compound & method & remark & ΔE$_{r}$ (each adsorbed species calculated separately) [eV] \\
\hline
*SiH$_{2}$F → *SiHF + *H over Ir(111) & rev-vdW-DF2 & not checked against measurements & -1.12 \\